First-principles data

interface between Si<sub>4</sub>O<sub>5</sub>N<sub>2</sub> and Si(001), Si dangling bond (backed by three Si, a model of the Pb1 centre) near the interface, 1.0 Å into the Si from interface 2, total charge +1, reaction: Si-H + H in a bond of the channel → bare Si + H2
functional: r²SCAN + transition-state theory with a kT/h prefactor
remark: one path at one site in one model; the H2 is bound to the site; the reactants have a lower arrangement; the same calculation in HSE06 missed its lab check
order of magnitude, log10(k/s⁻¹), of the forward rate with zero-point vibrational energy correction at 125 °C: 6.9
order of magnitude, log10(k/s⁻¹), of the forward rate with zero-point vibrational energy correction at 400 °C: 9.6